Simulation summary

formula; case; functional; Bader charge of the reacting Sc at the TS [e]; Bader charge of the reacting F at the TS [e]; Bader charge of the reacting Si at the TS [e]; Bader charge of the reacting N at the TS [e]
five-coordinate site of ScF₃(100); ligand transfer F* + Si(CH3)3(NMe2) → NMe2* + SiF(CH3)3, which hands NMe2 to a top Sc atom (originally bonded to 5 F), 1.62 nm² surface cell; r²SCAN+rVV10; 2.20; -0.84; 2.92; -1.21